Ag₁₂InAl₃ (P4/mmm), neutral interstitial N atom (Nᵢ), cell size N_atoms = 32 | DFT (r2SCAN) | mean density of states in a window of roughly ±0.4 eV centred on EF: 0.283 states/eV per atom